First-principles data

Ca-Pt-In compound Ca2Pt2In (space group #71), element: H | DFT-r2SCAN | mean binding energy of H in the voids: 0.39 eV per atom | swelling on filling with H: 13.3 % | H atoms taken up per formula unit: 4 | energy above rivals once filled with H: 12 meV per atom | volume that each H atom adds: 3.8 Å³
rhodium actinium nitride RhAcN (space group #123), element: H | DFT-r2SCAN | mean binding energy of H in the voids: 0.32 eV per atom | swelling on filling with H: 2.2 % | H atoms taken up per formula unit: 2 | energy above rivals once filled with H: -59 meV per atom | volume that each H atom adds: 0.7 Å³
U3Rh2HgZn3 (space group P-62m), element: H | DFT-r2SCAN | mean binding energy of H in the voids: 0.11 eV per atom | swelling on filling with H: 5.1 % | H atoms taken up per formula unit: 2 | energy above rivals once filled with H: 100 meV per atom | volume that each H atom adds: 4.6 Å³
Pu-Ni-Cd compound PuNi4Cd (space group #216), element: H | DFT-r2SCAN | mean binding energy of H in the voids: 0.10 eV per atom | swelling on filling with H: 5.0 % | H atoms taken up per formula unit: 1 | energy above rivals once filled with H: 43 meV per atom | volume that each H atom adds: 4.3 Å³